- gas-phase reaction [Be(OEt)2]2 → 2 Be(OEt)2: a collision-limit estimate on PBE0-D3(BJ) (remark: not checked against measurements) maximum possible log10 k∞ at 200 °C, k∞ in s⁻¹ -5.3, maximum possible log10 k∞ at 300 °C, k∞ in s⁻¹ -0.7, maximum possible log10 k∞ at 400 °C, k∞ in s⁻¹ 2.5
- orthorhombic HfO2 (Pbcn, nonpolar) doped with 6.25 cation% V and 3.12 anion% N, stress-free, Hf30V2O62N2 SQS supercell, one configuration: HSE06 on r²SCAN+rVV10 geometries (remark: not checked against measurements) relative energy with respect to the ferroelectric Pca2_1 phase -22.4 meV per formula unit